First-principles data

When ZnCdAlGa3O8 (P-1) is calculated with r²SCAN+D3(BJ), the alloy formation enthalpy from the C2/m parent compounds ZnCdGa4O8 and ZnCdAl4O8 is -5.818 meV/atom.
When ordered Zn0.5Cd0.5Al1.5Ga0.5O4 (No. 2) is calculated with r²SCAN+D3(BJ), the alloy formation enthalpy from the C2/m parent compounds ZnCdGa4O8 and ZnCdAl4O8 is 8.119 meV/atom.